Simulation summary

SrBiSbO6 in P-31c | r2SCAN | percent expansion of the a axis for 1% volume expansion 0.15 | relative change in cell parameter c (%) for a relative volume change of 1% 0.71
thortveitite-type Ca2As2O7 in No. 12 | r2SCAN | percent expansion of the a axis for 1% volume expansion 0.26 | axial strain ε_b (%) at a volume strain of 1% 0.46 | relative change in cell parameter c (%) for a relative volume change of 1% 0.32
Ba-Ag-Bi compound BaAgBi in No. 194 | r2SCAN+rVV10 | percent expansion of the a axis for 1% volume expansion 0.20 | relative change in cell parameter c (%) for a relative volume change of 1% 0.60
O3-CrLiO2 | r2SCAN+U | percent expansion of the a axis for 1% volume expansion 0.27 | relative change in cell parameter c (%) for a relative volume change of 1% 0.47
Mo2FeB2 (molybdenum iron boride) in No. 127 | r2SCAN | percent expansion of the a axis for 1% volume expansion 0.35 | relative change in cell parameter c (%) for a relative volume change of 1% 0.30
orthorhombic PdGe | r2SCAN | percent expansion of the a axis for 1% volume expansion 0.29 | axial strain ε_b (%) at a volume strain of 1% 0.42 | relative change in cell parameter c (%) for a relative volume change of 1% 0.29
matlockite (PbClF) in No. 129 | r2SCAN | percent expansion of the a axis for 1% volume expansion 0.24 | relative change in cell parameter c (%) for a relative volume change of 1% 0.53
EuGe3 (europium germanide) in No. 194 | r2SCAN | percent expansion of the a axis for 1% volume expansion 0.31 | relative change in cell parameter c (%) for a relative volume change of 1% 0.38